{"formula": "Rb₃AuSeS", "sg": "R3c, rhombohedral", "xc": "DFT (PBEsol)", "bulk modulus [GPa]": 18}
{"formula": "MnCo₂Al", "sg": "Fm3̄m, cubic", "xc": "vdW-DF-C09", "magnetic moment per atom [μ_B/atom]": 1.01, "observed": "saturation moment per atom = 1 μB"}
{"formula": "MgAg2SnS4", "sg": "I-4", "xc": "PET-OMat-S (machine-learned potential)", "elastic tensor component C44 [GPa]": 19.57, "ν_H": 0.369, "polycrystalline longitudinal sound velocity [km/s]": 4.125, "transverse acoustic velocity v_T in polycrystalline form [km/s]": 1.878, "Debye temperature derived from elastic moduli [K]": 217.3}
{"formula": "Al2S2IBr", "sg": "Cm", "case": "+1.2% shear strain between [010] and [100]", "xc": "r2SCAN+D3(BJ)", "elastic strain energy [meV per atom]": 0.114, "shear stress τ [GPa]": 0.109}